Crystal & Space group & Method & Volume [Å^3/atom] \\
\hline
ordered Mg$_{0.8}$Zn$_{0.2}$S & P3m1, No. 156 & r²SCAN+rVV10 & 18.1 \\